Calculated properties

Compound	Symmetry	System	Theory	Remark	Result
monoclinic Ga3Al3N5As	Cm	-1% biaxial strain in the (010) plane	PBE	-	density of states N(E) averaged over approximately E_F ± 0.4 eV 0.039 states/eV per atom; total energy per atom referenced to zero strain 2.038 meV atom⁻¹; average in-plane stress (tensile positive) -2.502 GPa
tetragonal Cs2RbTaO8	I-42m	-	r2SCAN	-	elastic constant C33 44.73 GPa; elastic constant C44 9.60 GPa
orthorhombic CoNi4Si10	Immm	+3% uniaxial strain along [001], other dimensions held	PBE	-	mean NN distance 2.352 Å; shortest Ni nearest-neighbour distance 2.354 Å; d_max from Ni to its first coordination shell 2.408 Å
Ga4As3Bi	Pmm2	-0.75% biaxial strain in the (001) plane	SevenNet-0 (machine-learned potential)	-	V/N 25.6 Å³ per atom
rhombohedral Ru2CoPtSi8	R3m	-	vdW-DF-C09	-	V/N 14.8 Å³ per atom
orthorhombic LiYZr2O6	Amm2	-	SevenNet-0 (machine-learned potential)	-	min. optical phonon freq. at Γ (imag. as negative) -184.4 cm-1
monoclinic Ga5NP3As	Cm	-	PET-OMat-S (machine-learned potential)	-	min. optical phonon freq. at Γ (imag. as negative) 68.17 cm-1
tetragonal BaNi2PAs	I4mm	-	PBEsol	-	V/N 18.7 Å³ per atom
trigonal Ge3Si3N8	P3	+3% biaxial strain in the (11-20) plane	PBEsol	-	average in-plane stress (tensile positive) 11.09 GPa
monoclinic Co3PtSiGe	Pm	on the lattice of Co3NiSiGe	PBE	-	density of states N(E) averaged over approximately E_F ± 0.4 eV 0.754 states/eV per atom; degree of spin polarisation around E_F -19.83 %; largest local magnetic moment (spin contribution) 0.657 Bohr magnetons
rhombohedral HfVO4	R-3m	-	r2SCAN	-	density of states N(E) averaged over approximately E_F ± 0.2 eV 0.476 states/eV per atom; degree of spin polarisation around E_F 100 %; largest local magnetic moment (spin contribution) 1.143 Bohr magnetons
hexagonal Mg2SbBr	P-6m2	-	PBEsol	-	theoretical density 3.525 g/cm^3; mean NN distance 2.825 Å; unit cell dimension a 4.893 Å; c lattice constant 5.687 Å; avg. 1NN shell distance (Mg site) 2.827 Å
orthorhombic HfZr3O8	Amm2	-	PBE	-	calculated bandgap energy 4.15 eV
Ir2PtCuAl8	C222	-	WC	doubtful: it includes the strain energy of another functional's geometry	ΔH_f -0.53 eV atom⁻¹
monoclinic TiPtS4	P2/m	-	vdW-DF-C09	doubtful: the gap is so narrow that the bands may be inverted	hole eff. mass (directional harmonic avg.) 0.433 m₀
tetragonal Mg3ZnO4	P4/mmm	at 20 GPa	PBE0+D3(BJ)-ATM	-	calculated bandgap energy 5.93 eV